- YbNi4Cd (F-43m), (111) biaxial strain, ε = -2%: HSE06 density of states within about 0.2 eV of the Fermi level 0.542 states/eV per atom, energy relative to the unstrained cell 8.150 meV/atom, mean in-plane stress, positive in tension -4.896 GPa
- Zr4PtAg (P4/mmm): HSE06 density of states within about 0.2 eV of the Fermi level 0.409 states/eV per atom
- Rh4GaAlSn2 (Pmmm): HSE06 density of states within about 0.2 eV of the Fermi level 0.260 states/eV per atom
- NaPtAgGe2 (I-4m2): PBEsol+SOC density of states within about 0.2 eV of the Fermi level 0.393 states/eV per atom
- YAu4Ag2 (I4/mmm): WC density of states within about 0.2 eV of the Fermi level 0.530 states/eV per atom
- L12 Pt3In, +0.75% strain applied along the [111] axis: rev-vdW-DF2 density of states within about 0.2 eV of the Fermi level 0.787 states/eV per atom, mean Fermi velocity 3.857 10⁵ m/s, energy relative to the unstrained cell 0.622 meV/atom, uniaxial stress, positive in tension 1.687 GPa
- GaSbSSe2 (P3m1): LDA density of states within about 0.2 eV of the Fermi level 0.073 states/eV per atom, elastic constant C11 45.26 GPa, elastic constant C12 89.05 GPa, elastic constant C13 19.65 GPa, elastic constant C33 52.14 GPa, elastic constant C44 6.94 GPa
- Mg4RhAg (P4/mmm), under 1.5 GPa: PBEsol density of states within about 0.2 eV of the Fermi level 0.280 states/eV per atom
- Ag2Al3 (P-3m1): HSE06 density of states within about 0.2 eV of the Fermi level 0.288 states/eV per atom
- ZrTiSe4 (P2/m), -3% strain along the [010] axis, no transverse cell relaxation: rVV10 density of states within about 0.2 eV of the Fermi level 0.225 states/eV per atom, energy relative to the unstrained cell 7.454 meV/atom, uniaxial stress, positive in tension -3.348 GPa
- NiGaP (F-43m): HSE06 density of states within about 0.2 eV of the Fermi level 0.210 states/eV per atom, mean Fermi velocity 7.825 10⁵ m/s
- Ni3SnN (Pm-3m), +1.5% biaxial strain in the (111) plane: r²SCAN density of states within about 0.2 eV of the Fermi level 0.641 states/eV per atom, energy relative to the unstrained cell 2.729 meV/atom, mean in-plane stress, positive in tension 2.621 GPa
- Sc6TaSbO2 (Fm-3m), at the lattice parameters of Sc6TaNbO2: HSE06 density of states within about 0.2 eV of the Fermi level 1.014 states/eV per atom
- BaCuSn (P-6m2): PBEsol density of states within about 0.2 eV of the Fermi level 0.846 states/eV per atom, mean Fermi velocity 3.627 10⁵ m/s, shear modulus (Hill average) 15.12 GPa, Young's modulus (Hill average) 40.82 GPa, elastic constant C11 72.60 GPa, elastic constant C12 52.41 GPa
- In4N3Sb (Pm): HSE06 density of states within about 0.2 eV of the Fermi level 0.086 states/eV per atom
- Fe3GaAl2 (P4/mmm), -3.6% (001) biaxial strain, out-of-plane dimension fixed: PBEsol+SOC density of states within about 0.2 eV of the Fermi level 1.026 states/eV per atom, largest spin moment on one atom 0.707 μB, largest orbital moment on one atom, in size 0.035 μB
- LaNiZn (P4/nmm), at the lattice parameters of LaNiAl: vdW-DF3-opt2 density of states within about 0.2 eV of the Fermi level 1.052 states/eV per atom
- ZrNi2Cu3 (P6/mmm): HSE06 density of states within about 0.2 eV of the Fermi level 0.388 states/eV per atom
- Ca3Zn2Ga (P4/mmm): r²SCAN density of states within about 0.2 eV of the Fermi level 0.485 states/eV per atom
- L12 CrPd3 (Pm-3m): LDA (remark: not the ground state) density of states within about 0.2 eV of the Fermi level 1.241 states/eV per atom, mean Fermi velocity 2.573 10⁵ m/s, spin polarisation near the Fermi level 60.98 %, largest spin moment on one atom 2.495 μB
- RuPt (Pm-3m): TM density of states within about 0.2 eV of the Fermi level 1.380 states/eV per atom, mean Fermi velocity 4.121 10⁵ m/s
- Si5C (P3m1): r²SCAN+rVV10 density of states within about 0.2 eV of the Fermi level 0.075 states/eV per atom
- Zr4C3O (Cmmm): r²SCAN density of states within about 0.2 eV of the Fermi level 0.234 states/eV per atom
- La2PtZnSi2 (P-6m2): AM05 density of states within about 0.2 eV of the Fermi level 0.791 states/eV per atom
- Ti4Fe (I4/m), (001) biaxial strain, ε = +1.6%: BEEF-vdW density of states within about 0.2 eV of the Fermi level 1.341 states/eV per atom, energy relative to the unstrained cell 4.655 meV/atom, mean in-plane stress, positive in tension 3.625 GPa
- B2 IrAl (Pm-3m), -2.25% uniaxial strain along [001], other dimensions held: PBEsol density of states within about 0.2 eV of the Fermi level 0.325 states/eV per atom, mean Fermi velocity 3.249 10⁵ m/s, energy relative to the unstrained cell 8.870 meV/atom, uniaxial stress, positive in tension -9.793 GPa
- Pd7Cd (Fm-3m), +2.4% strain along the [110] axis, no transverse cell relaxation: PBEsol density of states within about 0.2 eV of the Fermi level 1.470 states/eV per atom, energy relative to the unstrained cell 6.736 meV/atom, uniaxial stress, positive in tension 5.672 GPa
- WTi5N3 (P3m1): r²SCAN+SOC density of states within about 0.2 eV of the Fermi level 0.686 states/eV per atom
- Cu6Zn2N (Fm-3m): HSE06 density of states within about 0.2 eV of the Fermi level 0.285 states/eV per atom
- rhombohedral Ni3C: r²SCAN+rVV10 density of states within about 0.2 eV of the Fermi level 0.623 states/eV per atom
- BaYAu2 (P4/mmm), at the lattice parameters of BaCaAu2: HSE12s+SOC (remark: doubtful) density of states within about 0.2 eV of the Fermi level 0.752 states/eV per atom, mean Fermi velocity 4.539 10⁵ m/s
- Y3PdAg2 (P4/mmm), under 0.5 GPa: r²SCAN+SOC density of states within about 0.2 eV of the Fermi level 0.670 states/eV per atom